Q: What does MS-B86bl give for Ti3GaC2 (space group P63/mmc)?
A: The D(E) averaged from about 0.4 eV below to about 0.4 eV above EF is 0.284 states/eV per atom.